[PET-OMAD-S (machine-learned potential)] rhombohedral MgGeN₂ (R3m, rhombohedral), under biaxial strain of +2% in the (0001) plane, other dimensions fixed: lowest zone-center optical phonon frequency (negative if imaginary) = 155.9 cm-1
[PBEsol] InSe, freestanding sheet: lowest zone-center optical phonon frequency (negative if imaginary) = 36.41 cm-1
[PET-OMat-S (machine-learned potential)] tetragonal CaPd₂P₂ (I4/mmm, tetragonal): lowest zone-center optical phonon frequency (negative if imaginary) = 60.44 cm-1
[PET-MAD-S 1.6 (machine-learned potential)] rhombohedral Y₂Sc₂Al₃N₇ (R-3m, rhombohedral): lowest zone-center optical phonon frequency (negative if imaginary) = 78.19 cm-1
[PBE+D3(BJ)] orthorhombic SiAsCl (Ima2, orthorhombic): lowest zone-center optical phonon frequency (negative if imaginary) = -62.49 cm-1
[PET-OMat-S (machine-learned potential)] monoclinic Ti₂PdNiSi₂ (P2₁/m, monoclinic): lowest zone-center optical phonon frequency (negative if imaginary) = 126.0 cm-1
[PET-OMat-S+D3(BJ) (machine-learned potential)] hexagonal WMoS₂Se₂ (P-6m2, hexagonal), uniaxial strain ε = -2% along [1-100]: lowest zone-center optical phonon frequency (negative if imaginary) = 23.84 cm-1
[MACE-MPA-0 (machine-learned potential)] tetragonal Sr₂ZrRuO₆ (I4/m, tetragonal): lowest zone-center optical phonon frequency (negative if imaginary) = -44.48 cm-1
[PBEsol] orthorhombic Sr₂CaF₆ (Immm, orthorhombic), (001) biaxial strain, ε = +2.4%: lowest zone-center optical phonon frequency (negative if imaginary) = 106.4 cm-1, mean high-frequency relative permittivity = 2.283
[PBEsol] tetragonal Ag₂CoAl (P4/mmm, tetragonal), P = 6 GPa: lowest zone-center optical phonon frequency (negative if imaginary) = 103.9 cm-1
[PET-OMat-S (machine-learned potential)] rammelsbergite (NiAs2) (Pnnm), +3.6% uniaxial strain along [010], other dimensions held: lowest zone-center optical phonon frequency (negative if imaginary) = 113.9 cm-1
[LDA] cassiterite (SnO₂), applied [001]–[100] shear of +2.4%: lowest zone-center optical phonon frequency (negative if imaginary) = 99.23 cm-1